Relaxed structures from a DFT study of the aqueous equilibrium [Cr(C2H8NO)(OH)(H2O)4]³⁺ + C2H7NO ⇌ [Cr(C2H7NO)(C2H8NO)(OH)(H2O)2]³⁺ + 2 H2O; ligand, in any protonation state: ethanolamine

They can include metastable forms and fragments. Learned potentials proposed many of the starting structures.

A dissolved species (4 C, 1 Cr, 22 H, 2 N and 6 O atoms, charge +3, quartet), relaxed in B3LYP-D4 in a continuum of water:
35
pbc="F F F"
Cr -1.032 0.825 0.147
N 2.774 1.287 0.427
C 2.682 -0.101 0.963
C 1.435 -0.304 1.803
O 0.249 -0.462 1.004
H 3.07 1.945 1.159
H 3.462 1.351 -0.332
H 2.689 -0.795 0.113
H 3.573 -0.288 1.576
H 1.552 -1.216 2.403
H 1.262 0.542 2.482
N -0.786 0.017 -1.755
C 0.109 -1.136 -2.04
C -0.477 -2.48 -1.651
O -0.669 -2.566 -0.227
H -0.453 0.816 -2.305
H -1.722 -0.185 -2.126
H 1.068 -0.964 -1.534
H 0.303 -1.173 -3.123
H -1.444 -2.638 -2.157
H 0.222 -3.265 -1.977
O -2.521 -0.585 0.45
O 0.293 2.124 -0.137
O -1.453 1.597 2.013
O -2.441 2.026 -0.679
H 0.118 -1.396 0.684
H -0.745 -3.492 0.048
H -2.186 -1.505 0.348
H -2.984 -0.551 1.304
H 0.184 2.678 -0.926
H 1.828 1.634 0.07
H -0.99 2.427 2.222
H -1.294 1.003 2.767
H -2.308 2.984 -0.574
H -3.367 1.845 -0.439

A dissolved species (4 C, 1 Cr, 22 H, 2 N and 6 O atoms, charge +3, quartet), relaxed in B3LYP-D4 in a continuum of water:
35
pbc="F F F"
Cr 1.274 0.099 -0.536
N -1.241 -0.352 2.317
C -0.833 1.057 2.588
C 0.667 1.253 2.453
O 1.088 1.423 1.084
H -0.678 -0.771 1.513
H -1.068 -0.947 3.136
H -1.153 1.313 3.606
H -1.366 1.708 1.881
H 0.965 2.153 3.008
H 1.225 0.395 2.853
N -1.398 -2.126 -1.443
C -2.232 -0.924 -1.726
C -1.408 0.26 -2.188
O -0.547 0.782 -1.154
H -1.985 -2.916 -1.151
H -0.693 -1.928 -0.672
H -2.955 -1.183 -2.511
H -2.783 -0.682 -0.806
H -2.087 1.065 -2.501
H -0.752 -0.003 -3.026
O 2.13 1.713 -1.537
O 1.505 -0.986 -2.04
O 0.392 -1.305 0.421
O 3.129 -0.345 0.165
H -2.243 -0.42 2.101
H 0.914 2.335 0.8
H -0.873 -2.424 -2.275
H -1.073 1.186 -0.443
H 1.517 2.405 -1.839
H 2.861 2.174 -1.091
H 1.965 -0.516 -2.754
H 0.982 -1.992 0.768
H 3.254 -0.309 1.13
H 3.5 -1.194 -0.131

A dissolved species (4 C, 1 Cr, 20 H, 2 N and 5 O atoms, charge +3, quartet), relaxed in B3LYP-D4 in a continuum of water:
32
pbc="F F F"
Cr -0.184 0.51 -0.153
N -1.306 -3.015 0.463
C -0.092 -3.409 -0.305
C 1.057 -2.441 -0.107
O 0.833 -1.171 -0.759
H -1.145 -3.085 1.476
H -2.097 -3.631 0.24
H -0.371 -3.467 -1.366
H 0.218 -4.408 0.031
H 1.225 -2.219 0.955
H 1.972 -2.879 -0.527
N -0.916 2.354 0.399
C 0.203 3.243 0.808
C 1.348 3.05 -0.161
O 1.555 1.614 -0.235
H -1.599 2.271 1.159
H -1.42 2.759 -0.398
H 0.509 2.953 1.823
H -0.113 4.296 0.823
H 1.099 3.425 -1.166
H 2.267 3.531 0.199
O 0.211 0.133 1.789
O -0.529 0.96 -2.098
O -1.817 -0.408 -0.052
H 0.877 -1.276 -1.725
H 2.229 1.382 -0.897
H 1.143 0.163 2.069
H -0.172 -0.677 2.166
H -1.149 0.38 -2.574
H 0.233 1.106 -2.685
H -2.476 -0.036 0.555
H -1.595 -2.008 0.255

A dissolved species (4 C, 1 Cr, 22 H, 2 N and 6 O atoms, charge +3, quartet), relaxed in B3LYP-D4 in a continuum of water:
35
pbc="F F F"
Cr 0.709 -0.48 -0.248
N -0.352 1.286 -0.013
C -0.293 2.101 1.233
C 0.968 2.934 1.366
O 2.135 2.098 1.485
H -1.331 1.035 -0.195
H -0.092 1.879 -0.812
H -1.141 2.802 1.228
H -0.42 1.431 2.094
H 1.085 3.594 0.49
H 0.869 3.559 2.266
N -0.856 -1.622 0.492
C -1.865 -2.296 -0.374
C -2.982 -1.382 -0.835
O -2.469 -0.359 -1.698
H -0.353 -2.353 1.008
H -1.341 -1.082 1.219
H -1.342 -2.744 -1.23
H -2.326 -3.112 0.202
H -3.477 -0.915 0.033
H -3.722 -1.994 -1.373
O 1.754 -2.206 -0.548
O 0.058 -0.596 -2.129
O 2.284 0.667 -0.862
O 1.38 -0.424 1.649
H 1.83 0.437 1.866
H 3.08 0.188 -1.15
H 2.661 -2.255 -0.2
H -0.935 -0.467 -2.218
H -3.191 0.088 -2.166
H 2.871 2.603 1.864
H 1.959 -1.147 1.946
H 0.499 -0.015 -2.774
H 1.784 -2.556 -1.456
H 2.564 1.303 -0.16

A dissolved species with 12 outer waters (4 C, 1 Cr, 44 H, 2 N and 17 O atoms, charge +3, quartet), relaxed in B3LYP-D4 in a continuum of water:
68
pbc="F F F"
Cr 0.279 1.144 -0.352
N -0.982 -2.242 0.391
C 0.04 -2.78 -0.54
C 1.238 -1.857 -0.667
O 0.885 -0.594 -1.254
H -0.67 -2.254 1.375
H -1.875 -2.76 0.3
H -0.44 -2.919 -1.518
H 0.37 -3.761 -0.171
H 1.69 -1.646 0.309
H 1.992 -2.341 -1.305
N -0.081 3.03 0.424
C 1.206 3.748 0.609
C 2.097 3.443 -0.578
O 2.09 2.011 -0.731
H -0.592 2.976 1.308
H -0.684 3.539 -0.23
H 1.666 3.377 1.534
H 1.047 4.832 0.706
H 1.71 3.91 -1.498
H 3.124 3.792 -0.401
O 1.007 0.592 1.407
O -0.406 1.785 -2.144
O -1.439 0.473 0.103
H 0.546 -0.74 -2.186
H 2.658 1.717 -1.515
H 1.989 0.409 1.488
H 0.513 -0.081 1.964
H -1.205 1.308 -2.496
H 0.245 1.772 -2.893
H -1.711 0.653 1.027
H -1.197 -1.229 0.192
O -3.696 -0.406 -0.973
H -3.665 -1.38 -0.854
H -2.844 -0.066 -0.575
O -2.506 0.623 2.722
H -2.569 1.441 3.236
H -3.418 0.446 2.377
O -4.905 0.152 1.497
H -5.39 -0.636 1.788
H -4.592 -0.06 0.586
O -2.399 0.314 -3.238
H -3.011 0.006 -2.519
H -2.955 0.704 -3.929
O -0.338 -1.093 2.933
H -1.15 -0.551 3.047
H 0.136 -1.105 3.801
O 3.582 0.125 1.711
H 3.977 -0.317 0.944
H 3.674 -0.515 2.457
O -0.058 -0.98 -3.701
H -0.995 -0.671 -3.637
H -0.079 -1.883 -4.052
O 3.508 1.342 -2.795
H 3.881 0.449 -2.74
H 2.777 1.286 -3.459
O 1.233 -1.066 5.165
H 1.073 -1.74 5.843
H 2.115 -1.285 4.787
O -3.59 -3.177 -0.409
H -4.293 -3.446 0.204
H -3.644 -3.809 -1.143
O 1.236 1.34 -4.264
H 0.841 0.438 -4.321
H 1.103 1.756 -5.129
O 3.671 -1.585 3.894
H 4.45 -1.438 4.456
H 3.728 -2.519 3.634

A dissolved species with 12 outer waters (4 C, 1 Cr, 46 H, 2 N and 18 O atoms, charge +3, quartet), relaxed in B3LYP-D4 in a continuum of water:
71
pbc="F F F"
Cr -0.522 0.129 -0.659
N 2.947 0.323 0.731
C 2.972 -1.151 0.55
C 1.611 -1.789 0.734
O 0.718 -1.465 -0.347
H 2.671 0.581 1.7
H 3.888 0.727 0.551
H 3.366 -1.365 -0.453
H 3.663 -1.573 1.293
H 1.737 -2.88 0.743
H 1.157 -1.482 1.686
N -0.613 -0.325 -2.701
C -0.011 -1.542 -3.304
C -0.779 -2.821 -3.016
O -0.756 -3.156 -1.62
H -0.197 0.496 -3.163
H -1.608 -0.29 -2.949
H 1.029 -1.626 -2.96
H 0.011 -1.422 -4.399
H -1.826 -2.714 -3.346
H -0.316 -3.635 -3.595
O -2.134 -1.145 -0.443
O 0.965 1.305 -0.883
O -0.558 0.498 1.3
O -1.866 1.557 -1.03
H 0.308 -2.287 -0.744
H -0.863 -4.136 -1.495
H -1.896 -2.071 -0.68
H -2.633 -1.138 0.424
H 1.113 1.565 -1.814
H 2.26 0.768 0.066
H -0.32 1.353 1.747
H -0.735 -0.202 1.984
H -1.547 2.452 -1.326
H -2.559 1.678 -0.315
O -4.171 -0.48 -2.324
H -4.22 0.487 -2.32
H -3.479 -0.686 -1.663
O 2.157 1.099 3.43
H 1.51 1.803 3.178
H 2.874 1.558 3.892
O -0.887 3.894 -1.91
H -1.453 4.671 -2.027
H -0.252 4.107 -1.183
O 5.6 1.296 0.23
H 5.794 1.417 -0.713
H 5.809 2.154 0.632
O -3.438 -0.879 1.848
H -2.739 -1.065 2.517
H -4.196 -1.44 2.071
O -1.097 -1.336 3.17
H -0.757 -2.208 2.92
H -0.534 -1.037 3.936
O -1.03 -5.805 -1.351
H -0.261 -6.229 -0.938
H -1.782 -6.067 -0.796
O 0.214 2.755 2.49
H 0.478 3.29 1.695
H -0.413 3.289 3
O 0.926 3.744 0.113
H 0.998 2.802 -0.238
H 1.809 4.134 0.02
O 0.512 -0.37 5.089
H 1.175 0.129 4.55
H 1.023 -1.038 5.569
O 0.656 2.254 -3.546
H 0.121 2.977 -3.149
H 1.284 2.683 -4.145
O -3.719 1.7 0.85
H -3.523 2.352 1.539
H -3.665 0.825 1.299
